First-principles data

optB88-vdW predicts that WTaSe4 in C2/m (remark: doubtful) has a DOS within ~0.4 eV of E_F of 0.461 states/eV per atom.